* Li6SiWO8 [Pm]: DFT (PBE) volume per atom 10.9 Å^3/atom
* CdVBiO6 [P-1]: DFT (PBEsol) electron band mass 0.95 m_e
* Ga4AlP4As [Imm2], +1.6% biaxial strain in the (001) plane, other dimensions held: DFT (PBEsol) directionally averaged hole effective mass (harmonic mean) 0.197 m_e, E_strain 5.606 meV per atom, half-trace of the in-plane stress tensor (compression negative) 2.785 GPa
* CuSbPCl [P3m1]: DFT-LDA volume per atom 19.9 Å^3/atom
* SnGeSiN4 [Pm]: PET-OMAD-S+D3(BJ) (machine-learned potential) formation energy -0.36 eV per atom
* Si3Ge3N8 [Pm], -1.5% biaxial strain in the (001) plane: DFT (PBE) theoretical band-gap energy 3.63 eV
* MoReS2Se2 [Cm], -0.8% uniaxial strain along [010]: PBE+D3(BJ) volume per atom 18.2 Å^3/atom
* LiCl [I4/mmm]: PBE0@PBE theoretical smallest direct gap 8.110 eV; vs measured: LiCl (NaCl structure, Fm-3m): band gap 9.4 eV